NaBiTi2O6 in Pc, No. 7 | DFT-r2SCAN | average volume per atom: 11.8 A^3/atom
Li2Rh2PdZn in P4/mmm, No. 123 | DFT-r2SCAN | average volume per atom: 12.9 A^3/atom